HCl adsorbed at the bare (1̄11) face of monoclinic HfO₂, coverage 0.76 per nm², reacted: split into Cl (on Hf) and H (on O), 1 Cl-H bond opened by rev-vdW-DF2//r2SCAN+rVV10 (remark: not checked against measurements) => adsorption energy of the reacted state relative to the gas-phase molecule (negative if exothermic) -1.91 eV
isolated AlN(0001) slab of 2 cation planes built from the P6_3mc wurtzite phase, 2×2 surface unit cell, area 33 Å², 3 F⁻ added to the positively charged face and an equal number of H⁺ to the negatively charged face by HSE06 on r2SCAN+rVV10 geometries (remark: not checked against measurements) => surface energy (mean of both faces, relative to the crystal and free HF at 0 K) -0.09 J/m², E − E(bulk P63mc wurtzite + free HF) at 0 K -45.6 meV per cation
the reaction CH3N(CH2)CH2C(CH2)O* → CH2N(CH2)CH2C(CH2)O* + H* on Cu(111) by rev-vdW-DF2 (remark: this method missed its lab check) => barrier height from the adsorbed reactant to the transition state 0.94 eV
CH₂CH on O-precovered Mo(110) (8.0 O/nm²), lateral cell area: 1.12 nm² by r2SCAN+rVV10//rev-vdW-DF2 (remark: the same calculation in rev-vdW-DF2 missed its lab check on clean surfaces; the layer rearranges into a higher form than its reference, and a lower one may exist; an adsorbed state may be short-lived) => change in adsorption energy relative to the clean surface (positive = weaker binding) 0.89 eV
SiOCH, modeled as methylated amorphous SiO₂ with 2.8 Si-CH₃ and 1.4 OH per nm², reaction [C4H12NSi]* + Ru(tmm)(CO)3 → [C4H12NSi]Ru(tmm)(CO)2* + CO (Ru(tmm)(CO)3 = tricarbonyl(trimethylenemethane)ruthenium) at a full inhibitor layer of bis(dimethylamino)dimethylsilane (bound by SiMe2(NMe2)2 + H* → SiC4H12N* + C2H7N; 0.7 per nm²), surface cell area 1.45 nm², p = 10 Pa by transition-state theory on ωB97M-V//r2SCAN+rVV10 (remark: not checked against measurements; an unconfirmed saddle; one patch of a glass that a learned potential made; the slab may have a lower form; with estimated vibrations) => Arrhenius activation energy for reaction from the adsorbed state (250 °C) 1.83 eV, log10 of the rate constant from the adsorbed state in s⁻¹ at 250 °C -4.5, log10 of the rate constant of the reverse reaction in s⁻¹ at 250 °C 3.2, log10 of the reaction probability per surface collision at 250 °C -17.2
H transfer from adsorbed HCOOH to adsorbed acac, giving Hacac* + HCOO*, on Co(0001), Hacac: acetylacetone (enol), acac: acetylacetonate by harmonic transition-state theory on RPBE//rev-vdW-DF2 => log10 of the forward reaction rate per site in s⁻¹ at unit coverages and 200 °C 3.6, log10 of the forward reaction rate per site in s⁻¹ at unit coverages and 300 °C 5.1, log10 of the forward reaction rate per site in s⁻¹ at unit coverages and 400 °C 6.1, lg(k_rev/s⁻¹) at 300 °C, site-normalised, unit coverages 5.6
monoclinic (P21/c) ZrO2 with In on 6.25% of the cation sites and Nb on 6.25% of the cation sites, stress-free, one quasi-random Zr28In2Nb2O64 cell by DFT (LDA) (remark: not checked against measurements) => theoretical band gap Eg (counting any defect levels) 3.12 eV
Ir, Ta_{Ir} center by DFT (PBEsol) (remark: this method missed its lab check) => ΔE^f (hydrostatic, ΔV/V0 = -1.5%) 101 meV, ΔE^f (hydrostatic, ΔV/V0 = +1.5%) -98 meV, strain-induced change in formation energy, (111) biaxial strain of -2% 208 meV, strain-induced change in formation energy, (111) biaxial strain of +2% -190 meV, change in defect formation energy at -1% strain under uniaxial stress along [100] 28 meV, change in defect formation energy at +1% strain under uniaxial stress along [100] -30 meV
gas-phase dissociative electron attachment e⁻ + CuCp(NCMe) → Cu(NCMe)⁻ (as loosely held pieces) + Cp, NCMe: acetonitrile by ωB97M-V//ωB97X-D3(BJ) (remark: not checked against measurements) => Eth (thermochemical, 0 K) 2.22 eV
bulk ZnF2 (space group P42/mnm), etch reaction ZnF2(s) + HCOOH(g) → ZnF(HCOO)(g) + HF(g) by r2SCAN+rVV10 => overall energy of reaction per atom etched 2.68 eV
aqueous conversion of [LaF(OH)(H2O)6]⁺ (dodecahedral, singlet) to [LaF(OH)(H2O)4]⁺ (octahedral, singlet), any H2O consumed or released counted as liquid water by ωB97M-V/SMD//B3LYP-D4 with 12 explicit outer waters and a learned potential's vibrations (remark: not checked against measurements; unsure by about 10 kJ/mol) => change in standard Gibbs free energy at 25 °C 43.0 kJ mol⁻¹
α-Al2O3 (space group R-3c), Fe on Al's site, neutral, 5 unpaired electrons, 1e20 defects/cm³, averaged over directions by r2SCAN + T-matrix and Boltzmann transport (remark: this method missed its lab check; leaves out scattering by the defect's spin or reorientation) => phonon thermal conductivity at 300 K with the defect's mass mismatch but unchanged force constants 36.4 W/(m K), lattice thermal conductivity at 300 K with defect scattering from force-constant changes only 38.1 W/(m K)